gaseous MoCl4(NCMe)2, name: bis(acetonitrile)tetrachloromolybdenum; G0W0@ωB97X-D3(BJ)//ωB97X-D3(BJ) (remark: not checked against measurements); E_B of occupied level 19 (numbered from the HOMO, degenerate levels grouped) 23.1 eV; E_B of occupied level 20 (numbered from the HOMO, degenerate levels grouped) 23.5 eV; E_B of occupied level 21 (numbered from the HOMO, degenerate levels grouped) 25.9 eV; E_B of occupied level 22 (numbered from the HOMO, degenerate levels grouped) 30.1 eV
gaseous SiCl3(acac), name: (acetylacetonato)trichlorosilane; G0W0@ωB97X-D3(BJ)//ωB97X-D3(BJ); E_B of occupied level 19 (numbered from the HOMO, degenerate levels grouped) 17.7 eV; E_B of occupied level 20 (numbered from the HOMO, degenerate levels grouped) 18.4 eV
gaseous HfCl2(NEtMe), name: dichloro(ethylmethylamido)hafnium; G0W0@ωB97X-D3(BJ)//ωB97X-D3(BJ) (remark: not checked against measurements); E_B of occupied level 19 (numbered from the HOMO, degenerate levels grouped) 24.5 eV; E_B of occupied level 20 (numbered from the HOMO, degenerate levels grouped) 27.8 eV
gaseous Nb(NtBu)Br2, name: dibromo(tert-butylimido)niobium; G0W0@ωB97X-D3(BJ)//ωB97X-D3(BJ) (remark: not checked against measurements); E_B of occupied level 19 (numbered from the HOMO, degenerate levels grouped) 23.4 eV; E_B of occupied level 20 (numbered from the HOMO, degenerate levels grouped) 27.0 eV
gaseous Ga(acac)2, name: bis(acetylacetonato)gallium; G0W0@ωB97X-D3(BJ)//ωB97X-D3(BJ) (remark: not checked against measurements); E_B of occupied level 19 (numbered from the HOMO, degenerate levels grouped) 13.9 eV; E_B of occupied level 20 (numbered from the HOMO, degenerate levels grouped) 14.0 eV; E_B of occupied level 21 (numbered from the HOMO, degenerate levels grouped) 14.2 eV; E_B of occupied level 22 (numbered from the HOMO, degenerate levels grouped) 14.4 eV; E_B of occupied level 23 (numbered from the HOMO, degenerate levels grouped) 15.0 eV; E_B of occupied level 24 (numbered from the HOMO, degenerate levels grouped) 15.1 eV
gaseous Rh(Me-amd)2, name: bis(N,N'-dimethylacetamidinato)rhodium; G0W0@ωB97X-D3(BJ)//ωB97X-D3(BJ) (remark: not checked against measurements); E_B of occupied level 19 (numbered from the HOMO, degenerate levels grouped) 13.3 eV; E_B of occupied level 20 (numbered from the HOMO, degenerate levels grouped) 13.8 eV; E_B of occupied level 21 (numbered from the HOMO, degenerate levels grouped) 14.1 eV; E_B of occupied level 22 (numbered from the HOMO, degenerate levels grouped) 14.4 eV; E_B of occupied level 23 (numbered from the HOMO, degenerate levels grouped) 15.3 eV; E_B of occupied level 24 (numbered from the HOMO, degenerate levels grouped) 15.8 eV
gaseous Co(allyl)(CO)3, name: (allyl)tricarbonylcobalt; G0W0@ωB97X-D3(BJ)//ωB97X-D3(BJ) (remark: not checked against measurements); E_B of occupied level 19 (numbered from the HOMO, degenerate levels grouped) 25.5 eV; E_B of occupied level 20 (numbered from the HOMO, degenerate levels grouped) 34.7 eV
gaseous Ru(O2CH)3, name: tris(formato)ruthenium; G0W0@ωB97X-D3(BJ)//ωB97X-D3(BJ) (remark: not checked against measurements); E_B of occupied level 19 (numbered from the HOMO, degenerate levels grouped) 34.1 eV
gaseous BiPh2, name: diphenylbismuth; G0W0@ωB97X-D3(BJ)//ωB97X-D3(BJ) (remark: not checked against measurements); E_B of occupied level 19 (numbered from the HOMO, degenerate levels grouped) 19.2 eV; E_B of occupied level 20 (numbered from the HOMO, degenerate levels grouped) 19.4 eV; E_B of occupied level 21 (numbered from the HOMO, degenerate levels grouped) 19.5 eV; E_B of occupied level 22 (numbered from the HOMO, degenerate levels grouped) 19.6 eV; E_B of occupied level 23 (numbered from the HOMO, degenerate levels grouped) 23.3 eV; E_B of occupied level 24 (numbered from the HOMO, degenerate levels grouped) 26.1 eV
gaseous Mo(acac)2, name: bis(acetylacetonato)molybdenum; G0W0@ωB97X-D3(BJ)//ωB97X-D3(BJ) (remark: not checked against measurements); E_B of occupied level 19 (numbered from the HOMO, degenerate levels grouped) 14.5 eV; E_B of occupied level 20 (numbered from the HOMO, degenerate levels grouped) 14.9 eV; E_B of occupied level 21 (numbered from the HOMO, degenerate levels grouped) 15.1 eV; E_B of occupied level 22 (numbered from the HOMO, degenerate levels grouped) 16.0 eV; E_B of occupied level 23 (numbered from the HOMO, degenerate levels grouped) 16.1 eV; E_B of occupied level 24 (numbered from the HOMO, degenerate levels grouped) 16.5 eV
gaseous ZrCl3(NHtBu), name: (tert-butylamido)trichlorozirconium; G0W0@ωB97X-D3(BJ)//ωB97X-D3(BJ) (remark: not checked against measurements); E_B of occupied level 19 (numbered from the HOMO, degenerate levels grouped) 24.4 eV; E_B of occupied level 20 (numbered from the HOMO, degenerate levels grouped) 27.7 eV; E_B of occupied level 21 (numbered from the HOMO, degenerate levels grouped) 38.1 eV
gaseous Mo(NtBu)2(NH2), name: amidobis(tert-butylimido)molybdenum; G0W0@ωB97X-D3(BJ)//ωB97X-D3(BJ) (remark: not checked against measurements); E_B of occupied level 19 (numbered from the HOMO, degenerate levels grouped) 22.2 eV; E_B of occupied level 20 (numbered from the HOMO, degenerate levels grouped) 22.5 eV; E_B of occupied level 21 (numbered from the HOMO, degenerate levels grouped) 25.7 eV; E_B of occupied level 22 (numbered from the HOMO, degenerate levels grouped) 26.4 eV